| formula | symmetry | case | theory | electron effective mass m* [m_e] | measured |
|---|---|---|---|---|---|
| β-Ga2O3 | C2/m | - | r²SCAN, without spin-orbit coupling, over all directions | 0.27 | electron mass = 0.284 m_e (β, single crystal, 300 K, isotropic, no detectable anisotropy, n-type, optical Hall effect) |
| In7Te10 | R32 | - | HSE06 with spin-orbit coupling where it matters, over all directions | 0.42 | - |
| Ga2S5 | C2/c | - | r²SCAN, over all directions | 0.56 | - |
| InAl3N4 | Cm | - | DFT (r2SCAN) | 0.27 | - |
| InAl2N3 | Cmc2_1 | - | DFT (r2SCAN) | 0.28 | - |
| MgZn3O4 | Pmn2_1 | carriers: both | HSE06 with spin-orbit coupling where it matters, over all directions | 0.30 | - |
| orthorhombic RbCaF3 | - | - | r²SCAN, without spin-orbit coupling, over all directions | 0.52 | - |
| Zn3BeO4 | I-42m | - | DFT (r2SCAN) | 0.29 | - |
| MgGa2SiN4 | I-42m | - | HSE06 with spin-orbit coupling where it matters, over all directions | 0.30 | - |
| Ga3PSe3 | R3m | - | HSE06 with spin-orbit coupling where it matters | 0.24 | - |
| ThZnAsN | P4/nmm | - | HSE06 with spin-orbit coupling where it matters, over all directions | 0.25 | - |
| CuGaGeS4 | I-4 | - | HSE06 with spin-orbit coupling where it matters, over all directions | 0.36 | - |
| spinel CdIn2O4 | Fd-3m | - | HSE06 with spin-orbit coupling where it matters, over all directions | 0.23 | - |
| CuZn2GaTe4 | I-42m | - | HSE06 with spin-orbit coupling where it matters, over all directions | 0.18 | - |
| InNbO4 | P2/c | - | HSE06 with spin-orbit coupling where it matters, over all directions | 1.41 | - |
| Mg2SnGeP4 | I-4 | - | HSE06 with spin-orbit coupling where it matters, over all directions | 0.43 | - |